Calculated properties

| crystal | space group | method | remark | energy relative to the composition-weighted average of AuAg2In and AuNi2In in their I-4m2 forms [meV atom⁻¹] |
|---|---|---|---|---|
| orthorhombic AuNiAgIn | #22 | WC | doubtful: it includes the strain energy of another functional's geometry | 60.88 |